## wurtzite BN(10-10), 6.6-Å-thick slab
PW91 results
conduction band minimum below the vacuum level: 1.4 eV
expt.: BN (cubic, F-43m): electron affinity = -0.3 eV